We ran r²SCAN on HfO$_8$Si$_2$Sn in Fmm2, #42 (remark: doubtful: the cell and its end members may not have kept one structure) and found that its ΔH$_{mix}$ relative to HfSiO$_4$ (Fmmm) and SnSiO$_4$ (Fmmm) is -11.66 meV/atom.